Ag4MgMo2O24Te8 (P1) was studied in r2SCAN+U, where its effective electron mass in the a direction equals 2.7 mₑ, its effective mass of electrons at an angle of 20° to [11−1] equals 27 mₑ and its effective mass of electrons at an angle of 11° to [111] equals 46 mₑ.

C12H14CoN4O6 (P-1) was studied in r2SCAN+rVV10, where its conduction-band effective mass at 28° from the a axis equals 0.92 mₑ, its effective mass of electrons at an angle of 16° to [101] equals 2.1 mₑ and its electron effective mass m* along a direction tilted 18° from the reciprocal axis b* equals 4.4 mₑ.

Within r2SCAN+rVV10, Cu2MgSSiTe3 (Cm) is found to have a conduction-band effective mass at 17° from the a axis of 0.31 mₑ, an effective electron mass in the b direction of 0.41 mₑ and an electron effective mass at 17° from the normal to the ab plane of 0.52 mₑ.

CCaK2O8Si2 (P6322) was studied in r2SCAN, where its electron effective mass in the ab plane equals 0.53 mₑ and its me* along c equals 0.68 mₑ.

Within r2SCAN+rVV10, stannite-type Cu2GeMnTe4 is found to have an electron effective mass in the ab plane of 0.34 mₑ and a me* along c of 0.39 mₑ.

Cs2Na2Se4Th (C2/m) was studied in r2SCAN+rVV10, where its effective electron mass in the b direction equals 0.50 mₑ and its me* along c equals 0.69 mₑ.

Within r2SCAN, BeCs2O2 (C2/m) is found to have an effective electron mass at 19° to the a* axis of 0.40 mₑ, an effective electron mass in the b direction of 0.46 mₑ and an electron effective mass me* at 19° from c of 0.47 mₑ.

Br4MnNaRb (P21/m) was studied in r2SCAN+U+rVV10, where its effective electron mass in the a direction equals 0.40 mₑ, its effective electron mass in the b direction equals 0.40 mₑ and its electron effective mass perpendicular to the ab plane equals 0.43 mₑ.

Within r2SCAN+U+rVV10, FeMn3O8 (R-3m) is found to have an electron effective mass in the ab plane of 1.3 mₑ and a me* along c of 1.6 mₑ.

LiTlOsCl6 (P-31c) was studied in r2SCAN+rVV10, where its electron effective mass in the ab plane equals 49 mₑ.

HfK4Se4 (P42/nmc) was studied in r2SCAN+rVV10, where its electron effective mass in the ab plane equals 0.56 mₑ and its me* along c equals 0.86 mₑ.

Within r2SCAN+rVV10, hexagonal boron nitride is found to have an electron effective mass in the ab plane of 0.50 mₑ and a me* along c of 0.74 mₑ.

C13H21BrMgO (P-1) was studied in r2SCAN+rVV10, where its effective mass of electrons at an angle of 13° to [01−1] equals 3.3 mₑ, its effective mass of electrons at an angle of 13° to [110] equals 5.3 mₑ and its effective mass of electrons at an angle of 20° to [1−10] equals 7.5 mₑ.

Within r2SCAN+rVV10, Br7Cd2Rb2Tl (I4/mmm) is found to have an electron effective mass in the ab plane of 0.29 mₑ and a me* along c of 1.7 mₑ.

Within r2SCAN+U+rVV10, Br8Co2LiRb (P-1) is found to have an effective electron mass in the a direction of 7.4 mₑ, an electron effective mass m* along a direction tilted 23° from the reciprocal axis b* of 34 mₑ and an effective mass of electrons at an angle of 5° to [01−1] of 48 mₑ.

Within r2SCAN+rVV10, Cs4ErLa3S8 (R-3m) is found to have an electron effective mass in the ab plane of 0.60 mₑ and a me* along c of 0.67 mₑ.

Ba2MoO5 (P1) was studied in r2SCAN, where its effective electron mass in the a direction equals 3.2 mₑ and its effective electron mass in the b direction equals 9.4 mₑ.

Within r2SCAN, AlCe3MgS7 (P63) is found to have a me* along c of 31 mₑ.

CuO8Pb2Pu (C2/m) was studied in r2SCAN, where its effective electron mass in the b direction equals 0.54 mₑ, its electron effective mass at 2° from the normal to the ab plane equals 0.88 mₑ and its conduction-band effective mass at 2° from the a axis equals 6.3 mₑ.

CdCl8Pb2Sn (P2/m) was studied in r2SCAN+rVV10, where its effective mass of electrons at an angle of 9° to [101] equals 0.45 mₑ, its effective mass of electrons at an angle of 11° to [10−1] equals 0.89 mₑ and its effective electron mass in the b direction equals 2.0 mₑ.

Within r2SCAN+U, TlFe(SeO4)2 (R-3) is found to have an electron effective mass in the ab plane of 8.5 mₑ.

Cr5Al (Cmmm) was studied in r2SCAN, where its effective electron mass in the a direction equals 0.66 mₑ, its me* along c equals 1.0 mₑ and its effective electron mass in the b direction equals 1.0 mₑ.

Within r2SCAN, Eu3ZnNb2O9 (P-3m1) is found to have an electron effective mass in the ab plane of 0.74 mₑ and a me* along c of 0.89 mₑ.

Cl4OsY4 (C2/c) was studied in r2SCAN+rVV10, where its electron effective mass at 8° from the normal to the ab plane equals 1.5 mₑ, its conduction-band effective mass at 8° from the a axis equals 4.8 mₑ and its effective electron mass in the b direction equals 7.6 mₑ.